Computed values

CuSiSO2 (Pmc21), at 4 GPa / rVV10 / density of states within about 0.2 eV of the Fermi level: 0.344 states/eV per atom / spin polarisation near the Fermi level: -50.08 %